DFT results

We ran scalar-relativistic ωB97M-V on the sodium–molybdenum neutral-atom pair in isolation (lowest electronic state found, relative to the separate atoms) (remark: not checked against measurements) and found that its interaction potential at an internuclear distance of 1.1 Å is 57.39 eV, its interaction potential at an internuclear distance of 1.2 Å is 38.55 eV, its interaction potential at an internuclear distance of 1.3 Å is 26.11 eV, its interaction potential at an internuclear distance of 1.4 Å is 17.61 eV, its interaction potential at an internuclear distance of 1.5 Å is 12.13 eV and its interaction potential at an internuclear distance of 1.6 Å is 8.550 eV. We ran scalar-relativistic Hartree-Fock on the zinc–bismuth neutral-atom pair in isolation (lowest electronic state found, relative to the separate atoms) (remark: not checked against measurements) and found that its interaction potential at an internuclear distance of 0.35 Å is 8678.1 eV, its interaction potential at an internuclear distance of 0.4 Å is 5981.9 eV, its interaction potential at an internuclear distance of 0.45 Å is 4240.7 eV, its interaction potential at an internuclear distance of 0.5 Å is 3038.5 eV, its interaction potential at an internuclear distance of 0.6 Å is 1606.0 eV and its interaction potential at an internuclear distance of 0.7 Å is 911.3 eV. When the beryllium–antimony neutral-atom pair in isolation (lowest electronic state found, relative to the separate atoms) is calculated with scalar-relativistic MP2 (remark: not checked against measurements), the interaction potential at an internuclear distance of 0.4 Å is 832.7 eV, the interaction potential at an internuclear distance of 0.45 Å is 619.4 eV, the interaction potential at an internuclear distance of 0.5 Å is 472.5 eV, the interaction potential at an internuclear distance of 0.6 Å is 280.7 eV, the interaction potential at an internuclear distance of 0.7 Å is 168.6 eV and the interaction potential at an internuclear distance of 0.8 Å is 104.1 eV. When an isolated pair of neutral Cl and K atoms (lowest electronic state found, relative to the separate atoms) is calculated with scalar-relativistic CCSD(T) (remark: not checked against measurements), the interaction potential at an internuclear distance of 1.6 Å is 9.249 eV, the interaction potential at an internuclear distance of 1.8 Å is 2.474 eV, the interaction potential at an internuclear distance of 2 Å is -1.240 eV and the interaction potential at an internuclear distance of 2.2 Å is -3.105 eV. We ran scalar-relativistic LDA on the tellurium–gold neutral-atom pair in isolation (lowest electronic state found, relative to the separate atoms) (remark: not checked against measurements) and found that its interaction potential at an internuclear distance of 0.9 Å is 528.8 eV, its interaction potential at an internuclear distance of 1 Å is 334.6 eV, its interaction potential at an internuclear distance of 1.1 Å is 212.8 eV, its interaction potential at an internuclear distance of 1.2 Å is 135.8 eV, its interaction potential at an internuclear distance of 1.3 Å is 86.05 eV and its interaction potential at an internuclear distance of 1.4 Å is 53.91 eV. When an isolated pair of neutral I and Ba atoms (lowest electronic state found, relative to the separate atoms) is calculated with scalar-relativistic ωB97M-V (remark: not checked against measurements), the interaction potential at an internuclear distance of 0.8 Å is 812.3 eV, the interaction potential at an internuclear distance of 0.9 Å is 526.1 eV, the interaction potential at an internuclear distance of 1 Å is 348.2 eV, the interaction potential at an internuclear distance of 1.1 Å is 238.7 eV, the interaction potential at an internuclear distance of 1.2 Å is 168.0 eV and the interaction potential at an internuclear distance of 1.3 Å is 120.2 eV. When the helium–cadmium neutral-atom pair in isolation (lowest electronic state found, relative to the separate atoms) is calculated with scalar-relativistic LDA (remark: not checked against measurements), the interaction potential at an internuclear distance of 1.3 Å is 6.329 eV, the interaction potential at an internuclear distance of 1.4 Å is 4.400 eV, the interaction potential at an internuclear distance of 1.5 Å is 3.115 eV, the interaction potential at an internuclear distance of 1.6 Å is 2.238 eV, the interaction potential at an internuclear distance of 1.8 Å is 1.191 eV and the interaction potential at an internuclear distance of 2 Å is 0.643 eV. We ran scalar-relativistic Hartree-Fock on an isolated pair of neutral In and Pt atoms (lowest electronic state found, relative to the separate atoms) (remark: not checked against measurements) and found that its interaction potential at an internuclear distance of 0.4 Å is 8387.1 eV, its interaction potential at an internuclear distance of 0.45 Å is 5832.0 eV, its interaction potential at an internuclear distance of 0.5 Å is 4188.8 eV, its interaction potential at an internuclear distance of 0.6 Å is 2319.4 eV, its interaction potential at an internuclear distance of 0.7 Å is 1335.4 eV and its interaction potential at an internuclear distance of 0.8 Å is 788.1 eV. We ran scalar-relativistic CCSD(T) on the calcium–titanium neutral-atom pair in isolation (lowest electronic state found, relative to the separate atoms) (remark: not checked against measurements) and found that its interaction potential at an internuclear distance of 1.2 Å is 37.11 eV, its interaction potential at an internuclear distance of 1.3 Å is 25.24 eV, its interaction potential at an internuclear distance of 1.4 Å is 17.21 eV, its interaction potential at an internuclear distance of 1.5 Å is 11.84 eV, its interaction potential at an internuclear distance of 1.6 Å is 8.295 eV and its interaction potential at an internuclear distance of 1.8 Å is 4.209 eV. When the boron–chlorine neutral-atom pair in isolation (lowest electronic state found, relative to the separate atoms) is calculated with scalar-relativistic MP2 (remark: not checked against measurements), the interaction potential at an internuclear distance of 0.07 Å is 10970.7 eV, the interaction potential at an internuclear distance of 0.1 Å is 6509.5 eV, the interaction potential at an internuclear distance of 0.125 Å is 4585.1 eV, the interaction potential at an internuclear distance of 0.15 Å is 3402.5 eV, the interaction potential at an internuclear distance of 0.2 Å is 2076.9 eV and the interaction potential at an internuclear distance of 0.25 Å is 1362.1 eV. When the boron–tantalum neutral-atom pair in isolation (lowest electronic state found, relative to the separate atoms) is calculated with scalar-relativistic MP2 (remark: not checked against measurements; lacks spin-orbit coupling, which matters here), the interaction potential at an internuclear distance of 0.7 Å is 185.2 eV, the interaction potential at an internuclear distance of 0.8 Å is 109.0 eV, the interaction potential at an internuclear distance of 0.9 Å is 64.43 eV, the interaction potential at an internuclear distance of 1 Å is 38.59 eV, the interaction potential at an internuclear distance of 1.1 Å is 22.92 eV and the interaction potential at an internuclear distance of 1.2 Å is 13.07 eV. When an isolated pair of neutral Na and Y atoms (lowest electronic state found, relative to the separate atoms) is calculated with scalar-relativistic PBE0 (remark: not checked against measurements), the interaction potential at an internuclear distance of 0.2 Å is 8172.6 eV, the interaction potential at an internuclear distance of 0.25 Å is 5107.8 eV, the interaction potential at an internuclear distance of 0.3 Å is 3335.7 eV, the interaction potential at an internuclear distance of 0.35 Å is 2274.6 eV, the interaction potential at an internuclear distance of 0.4 Å is 1616.8 eV and the interaction potential at an internuclear distance of 0.45 Å is 1190.3 eV. We ran scalar-relativistic Hartree-Fock on the carbon–argon neutral-atom pair in isolation (lowest electronic state found, relative to the separate atoms) (remark: not checked against measurements) and found that its interaction potential at an internuclear distance of 0.35 Å is 771.7 eV, its interaction potential at an internuclear distance of 0.4 Å is 555.1 eV, its interaction potential at an internuclear distance of 0.45 Å is 414.0 eV, its interaction potential at an internuclear distance of 0.5 Å is 319.2 eV, its interaction potential at an internuclear distance of 0.6 Å is 201.7 eV and its interaction potential at an internuclear distance of 0.7 Å is 126.2 eV. When the calcium–barium neutral-atom pair in isolation (lowest electronic state found, relative to the separate atoms) is calculated with scalar-relativistic ωB97M-V (remark: not checked against measurements), the interaction potential at an internuclear distance of 0.7 Å is 634.4 eV, the interaction potential at an internuclear distance of 0.8 Å is 409.2 eV, the interaction potential at an internuclear distance of 0.9 Å is 277.2 eV, the interaction potential at an internuclear distance of 1 Å is 191.5 eV, the interaction potential at an internuclear distance of 1.1 Å is 131.3 eV and the interaction potential at an internuclear distance of 1.2 Å is 91.15 eV. We ran scalar-relativistic ωB97M-V on the krypton–rubidium neutral-atom pair in isolation (lowest electronic state found, relative to the separate atoms) (remark: not checked against measurements) and found that its interaction potential at an internuclear distance of 2.2 Å is 4.286 eV, its interaction potential at an internuclear distance of 2.4 Å is 2.232 eV, its interaction potential at an internuclear distance of 2.6 Å is 1.149 eV, its interaction potential at an internuclear distance of 2.8 Å is 0.588 eV, its interaction potential at an internuclear distance of 3 Å is 0.305 eV and its interaction potential at an internuclear distance of 3.25 Å is 0.141 eV. When the scandium–platinum neutral-atom pair in isolation (lowest electronic state found, relative to the separate atoms) is calculated with scalar-relativistic r2SCAN (remark: not checked against measurements), the interaction potential at an internuclear distance of 0.7 Å is 685.2 eV, the interaction potential at an internuclear distance of 0.8 Å is 395.7 eV and the interaction potential at an internuclear distance of 0.9 Å is 234.3 eV.